Rb2TeCl2Br4 [I4/m], (101) surface, 12.2 Å film by PBEsol (remark: doubtful: the cells may differ in a second way, such as a distortion that only some of them made, so their differences needn't come from the stated change) => surface formation energy 0.0 J m⁻²
BaAl2Te4 (101) [P4/nbm], 10.5 Å thick film by MACE-MPA-0 (machine-learned potential) => surface formation energy 0.4 J m⁻²
Zr5Mo (110) [P4/mmm], 4.7 Å thick film by r2SCAN+SOC => surface formation energy 1.5 J m⁻²
Ni3N (11-20) [P6322], 6.8 Å thick film by HSE06 (remark: doubtful: it includes the strain energy of another functional's geometry) => surface formation energy 1.9 J m⁻²
Y2PdGa [Fm-3m], (110) surface, 7.4 Å film by LDA => surface formation energy 1.2 J m⁻²
CaBe2Ge2-type CeNi2As2 (100), 8.3 Å thick film by optPBE-vdW (remark: doubtful: it includes the strain energy of another functional's geometry) => surface formation energy 1.0 J m⁻²
VCoGe (100) [Pnma], 8.9 Å thick film by r2SCAN+rVV10 => surface formation energy 2.4 J m⁻²
MnPdS2 [R-3m], (10-10) surface, 3.6 Å film by PBEsol => surface formation energy 0.9 J m⁻²
Mo2Zn (10-10) [P-3m1], 19.1 Å thick film by PET-MAD-S 1.6 (machine-learned potential) => surface formation energy 3.1 J m⁻²
HfPdNiAl (11-20) [P-6m2], 10.4 Å thick film by LDA (remark: doubtful: it includes the strain energy of another functional's geometry) => surface formation energy 2.2 J m⁻²
orthorhombic antiperovskite Ba3GeO (001), 14.9 Å thick film by PBEsol => surface formation energy 0.5 J m⁻²
ScInAlN3 (010) [C2/c], 14.0 Å thick film by r2SCAN => surface formation energy 2.3 J m⁻²
Ir3CuZn4 [I4/mmm], (100) surface, 4.2 Å film by HSE06 (remark: doubtful: it includes the strain energy of another functional's geometry) => surface formation energy 1.7 J m⁻²
BSi2As (110) [I-42d], 3.6 Å thick film by PET-MAD-S 1.6 (machine-learned potential) => surface formation energy 1.2 J m⁻²
CsPdBr3 (110) [C2/c], 19.0 Å thick film by HSE06 (remark: doubtful: it includes the strain energy of another functional's geometry) => surface formation energy 0.1 J m⁻²
Zr3In (0001) [P63/mmc], 10.3 Å thick film by HSE06 (remark: doubtful: it includes the strain energy of another functional's geometry) => surface formation energy 1.7 J m⁻²
Hf5In2 (100) [C2/m], 6.3 Å thick film by HSE12s (remark: doubtful: it includes the strain energy of another functional's geometry) => surface formation energy 1.9 J m⁻²
Heusler ScPd2Al (110), 4.5 Å thick film by PBEsol => surface formation energy 1.4 J m⁻²
Pd5Cu4 (101) [I4/mmm], 13.4 Å thick film by HSE03 (remark: doubtful: it includes the strain energy of another functional's geometry) => surface formation energy 1.5 J m⁻²
Mg2PdAl (0001) [P63/mmc], 8.6 Å thick film by PET-OMAD-S (machine-learned potential) => surface formation energy 0.8 J m⁻²
CaTiO3 [R-3], (10-11) surface, 4.4 Å film by r2SCAN+rVV10 => surface formation energy 1.2 J m⁻²
Tl2HgBr4 (001) [C2/m], 7.4 Å thick film by PBEsol => surface formation energy 0.1 J m⁻²
RbO8 (100) [C2/m], 7.0 Å thick film by r2SCAN (remark: doubtful: it includes the strain energy of another functional's geometry) => surface formation energy 0.1 J m⁻²
MgZn3Se3Te (11-20) [R3m], 4.1 Å thick film by r2SCAN+D3(BJ)-ATM+SOC (remark: doubtful: it includes the strain energy of another functional's geometry) => surface formation energy 0.4 J m⁻²